* VRuPt [#65]: r²SCAN formation enthalpy -0.45 eV per atom
* RbNaMnI4 [#82]: r2SCAN+U formation enthalpy -1.27 eV per atom
* TiNiGe [#194]: r²SCAN formation enthalpy -0.61 eV per atom
* LiPd2Tl [Fm-3m]: PBE formation enthalpy -0.36 eV per atom
* BaEu2(BO3)2 [#5]: r²SCAN formation enthalpy -2.93 eV per atom
* Li2S2 (lithium persulfide) [#140]: HSE06 formation enthalpy -0.96 eV per atom
* KBiP2O7 [#63]: r²SCAN formation enthalpy -2.23 eV per atom
* LiPOF4 [C2/c]: HSE06 formation enthalpy -2.66 eV per atom
* Nb5Si3 [I4/mcm]: PBE formation enthalpy -0.65 eV per atom [experimental value: formation enthalpy -116 kcal/mol, or -0.6288 eV/atom (298 K)]
* LiCdI3 [#156]: r2SCAN+rVV10 formation enthalpy -0.93 eV per atom
* Mo2Ni7Zn [#12]: PBE formation enthalpy -0.07 eV per atom
* FeRe2O8 (ferrous perrhenate) [#164]: r²SCAN formation enthalpy -1.71 eV per atom
* Cr2WMoO8 [#3]: r²SCAN formation enthalpy -2.27 eV per atom
* LuHfFe3Ga [#164]: r²SCAN formation enthalpy -0.29 eV per atom
* Hf3ZrN4 [Pm-3m]: r²SCAN formation enthalpy -1.89 eV per atom
* NaCaAl4 [#216]: r²SCAN formation enthalpy -0.16 eV per atom
* NaMnFeOsO6 [#146]: r²SCAN formation enthalpy -1.59 eV per atom
* MgTa2S4 [Pnnm]: r²SCAN formation enthalpy -1.36 eV per atom
* LaMgO [P4/nmm]: vdW-DF3-opt2 formation enthalpy -1.92 eV per atom
* CuI [Fm-3m]: vdW-DF-cx formation enthalpy 0.06 eV per atom [experimental value: CuI (F-43m): formation enthalpy -67.8 kJ/mol (298.15 K)]
* NaBiTi2O6 (NBT) [#99]: r2SCAN+rVV10 formation enthalpy -2.65 eV per atom
* (POCl3)(Cl2) [P21/m]: r2SCAN+D4 formation enthalpy -0.94 eV per atom
* LiMnF3 [R3c]: r²SCAN formation enthalpy -2.99 eV per atom
* Hg2PdPtTe4 [#164]: r²SCAN formation enthalpy -0.24 eV per atom
* TiW4C5 [P63/mmc], no spin: PBE formation enthalpy -0.20 eV per atom
* YFe2B2 [#139]: PBE formation enthalpy -0.46 eV per atom
* MgMoO4 (magnesium molybdate) [#216]: HSE06 formation enthalpy -2.31 eV per atom [experimental value: MgMoO4 (C2/m): formation enthalpy -1400.8 kJ/mol (298 K)]
* RbClF4 [#123]: r2SCAN+rVV10 formation enthalpy -1.56 eV per atom
* RbZn3As3 [#223]: r2SCAN+rVV10 formation enthalpy -0.31 eV per atom
* UOs2 [Fd-3m]: PBE formation enthalpy -0.07 eV per atom
* CaPt2Al3 [#191]: PBE formation enthalpy -0.86 eV per atom
* Sr2BN2H [#63]: r2SCANh formation enthalpy -1.10 eV per atom